First-principles data

AlFe2CrC (P4/mmm, no. 123) by r2SCAN meta-GGA -> site moments (Cr) 0.34 μB
LuEuSi4N7 (P63mc, no. 186) by r2SCAN meta-GGA -> site moments (Eu) 6.86 μB
VK6P4 (P63mc, no. 186) by r2SCAN+rVV10 -> site moments (V) -0.23 μB
ZrFeSi (Pnma) by r2SCAN meta-GGA -> site moments (Zr) -0.13 μB, site moments (Fe) 2.35 μB
Rb2Cr2US6 (C2/m) by r2SCAN+rVV10 -> site moments (Cr) 2.83 μB, site moments (U) 1.89 μB
Fe9Ta2La (R-3m, no. 166) by r2SCAN meta-GGA -> site moments (La) -0.27 μB, site moments (Ta) -0.71 μB
Fe8HfY3 (R3m, no. 160) by r2SCAN meta-GGA -> site moments (Hf) -0.84 μB
Ga3CoCa (C2/m, no. 12) by r2SCAN meta-GGA -> site moments (Co) 0.87 μB
VTl2KF6 (P21/c, no. 14) by r2SCAN+U -> site moments (V) 1.53 μB
GdNa3I2Br4 (C2, no. 5) by r2SCAN+rVV10 -> site moments (Gd) 6.97 μB
NpTl2NaCl6 (C2/m, no. 12) by r2SCAN+U -> site moments (Np) 3.69 μB
InFeBa2O6 (P4/mmm, no. 123) by r2SCAN+U -> site moments (Fe) 3.24 μB
Mn4Co8GaSi3 (R-3m) by r2SCAN meta-GGA -> site moments (Ga) -0.07 μB
NpAuPb2O8 (C2/m, no. 12) by r2SCAN meta-GGA -> site moments (Np) 0.91 μB
CrSc2Rb3Te6 (C2/m, no. 12) by r2SCAN+rVV10 -> site moments (Cr) 3.23 μB
Ga2IrNiCo2Fe2 (P-4m2, no. 115) by r2SCAN meta-GGA -> site moments (Fe) 3.18 μB, site moments (Ni) 0.67 μB, site moments (Ir) 0.49 μB
Al2NiSc6 (P-62m, no. 189) by r2SCAN meta-GGA -> site moments (Ni) 0.12 μB, site moments (Al) -0.07 μB
NbBa4As4 (P42/nmc, no. 137) by r2SCAN+rVV10 -> site moments (Ba) 0.05 μB, site moments (Nb) 0.21 μB
TcAlLi4O6 (C2, no. 5) by r2SCAN meta-GGA -> site moments (Tc) 1.09 μB
La3GeP (Pmmn, no. 59) by r2SCAN+rVV10 -> site moments (Ge) -0.03 μB
Al2FeVHf2 (Amm2, no. 38) by r2SCAN meta-GGA -> site moments (V) 1.08 μB
Pt2CrNb (P4/mmm, no. 123) by r2SCAN meta-GGA -> site moments (Nb) -0.63 μB, site moments (Cr) 2.72 μB
UEuLiF8 (I-4, no. 82) by r2SCAN+U -> site moments (Eu) 6.08 μB, site moments (U) 1.51 μB
PtRh2Co (I-4m2, no. 119) by r2SCAN meta-GGA -> site moments (Co) 2.24 μB, site moments (Pt) 0.23 μB